First-principles data

HSE06 hybrid DFT run on alpha-Al2O3 [R-3c], C on Al's site next to N on O's site, charge -1, spin 1/2, about C1 symmetry (remark: this charge is never the stable one) finished: net spin on all the Al atoms = 0.08 electrons, net spin on all the C atoms = 0.64 electrons, net spin on all the N atoms = 0.10 electrons, net spin on all the O atoms = 0.18 electrons
r2SCAN on HSE06 geometries run on 2H-aluminium nitride, C on the Al site (C(Al)), q = +2, S = 1/2, approximate Cs symmetry finished: net spin on all the Al atoms = 0.01 electrons, net spin on all the C atoms = 0.00 electrons, net spin on all the N atoms = 0.99 electrons